First-principles data

| crystal | symmetry | method | average volume per atom [Å³/atom] |
|---|---|---|---|
| Y2CuO4 | Cmce, No. 64 | PBEsol | 12.3 |
| BaAuGa2 | R-3m, No. 166 | PET-OMat-S (machine-learned potential) | 26.1 |
| Sc5As4Se | I4/m, No. 87 | PBEsol | 19.8 |
| YIrGe | Pnma | r2SCAN | 18.7 |
| Cr8BC3 | C2, No. 5 | r2SCAN | 8.9 |
| CsKCa2Sb2 | P4mm, No. 99 | HSE06 | 41.8 |
| NiBiTe | Pmn21, No. 31 | PBEsol | 22.6 |
| BaRuIrAs2 | I-4m2, No. 119 | r2SCAN | 21.6 |